compound  symmetry  system  theory  result
N2SeS2O2  C2/c  (401) surface  r2SCAN+rVV10  surface energy per unit area 0.16 J/m2
Fe3Co7  C2/m  -  r2SCAN+rVV10  density ρ 8.66 g/cc; signed distance to the hull of all other phases (positive above) 17 meV/atom; cohesion energy 5.09 eV atom⁻¹; electronic density of states at the Fermi level N(EF) 0.70 per eV per atom